Computed values

## C1 Li2 N2 [I4/mmm]
DFT-HSE06 results
calculated band gap: 4.91 eV

## Cl2 Hf3 Tc1 [P4mm]
DFT-r2SCAN results
lowest plasma frequency ωp along any direction: 0.46 eV
maximum plasma frequency over all directions: 3.16 eV
Fermi velocity (RMS average): 2.92 10⁵ m/s
ρ0λ: 23.8 10⁻¹⁶ Ω m²
best-axis ρλ product: 16.1 10⁻¹⁶ Ω m²
(ρλ)_max (worst axis): 637.6 10⁻¹⁶ Ω m²

## Al1 Br4 K1 [I41/a]
r2SCAN, of the electrons alone results
optical anisotropy Δn: 0.007
refraction index: 1.671

## MgPd2Be [P4/mmm]
DFT-r2SCAN results
magnetic moment: 0.00 μB/atom

## Cl3 Na1 Tl1 [R3]
a fit to the RPA's screening (on r2SCAN's bands) results
screening wave vector: 1.20 Å⁻¹

## C1 S1 Y2 [R-3m]
DFT-HSE06 results
calculated minimum direct band gap: 0.74 eV

## Bi1 In1 Pb1 Se3 [P3m1]
DFT-r2SCAN results
magnetic moment: 0.00 μB/atom

## Ni1 Sc1 Si3 [Cmmm]
DFT-r2SCAN results
spectrally averaged (700–1350 nm) volume-normalised absorption of a small nanosphere in water: 5.0 μm² per μm³
spectrally averaged (400–700 nm) volume-normalised absorption of a small nanosphere in water: 11.6 μm² per μm³